DFT results

When the Rh-Ag-In compound Rh$_2$AgIn$_3$ (P4/mmm) is calculated with MS2, the volume is 17 Å³/atom.